First-principles data

In-Ga-Zn oxide (amorphous, 1:4:1 metal atomic ratio), Ga atom (bonded to 4 O; 2.43 Å from the defect) at an O vacancy (charge 0; the missing O was bonded to 3 Ga; nearest metals Ga at 1.4 Å, Ga at 1.7 Å, Ga at 2.4 Å, Ga at 3.5 Å and In at 3.6 Å) | r2SCAN (remark: not checked against measurements; a learned potential made the glass; with the core hole its sign may differ) | initial-state Ga 1s binding energy relative to the average for gallium in the defect-free film: 0.18 eV | initial-state Ga 1s core-level binding energy shift relative to the same atom in the defect-free structure: 0.34 eV
amorphous Ga2O3, Ga atom (neighbours O at 1.84, 1.86 and 1.87 Å; H at 1.52 Å; nearest metal Ga at 3.18 Å; 1.52 Å from the defect) at an O vacancy holding two H (charge 0; as two H on metals; the missing O was bonded to 3 Ga; nearest metals Ga at 1.9 Å, Ga at 2.2 Å, Ga at 2.6 Å, Ga at 2.7 Å and Ga at 2.9 Å) | r2SCAN (remark: not checked against measurements; a learned potential made the glass; with the core hole its sign may differ) | initial-state Ga 1s binding energy relative to the average for gallium in the defect-free film: -0.46 eV | initial-state Ga 1s core-level binding energy shift relative to the same atom in the defect-free structure: -0.40 eV